| compound | symmetry | case | method | result |
|---|---|---|---|---|
| Mo2AlN | No. 194 | +1% (11-20) biaxial strain | r2SCAN | N(E) within ~0.2 eV of EF 0.601 states/eV per atom; E_strained − E_unstrained 2.092 meV per atom; mean in-plane normal stress in the tension-positive convention 3.325 GPa |
| PbTi2RuO6 | No. 225 | under 8 GPa | optB86b-vdW | N(E) within ~0.2 eV of EF 0.355 states/eV per atom; DOS spin polarization near EF -99.99 %; maximum spin magnetic moment on a single atom 3.311 μ_B |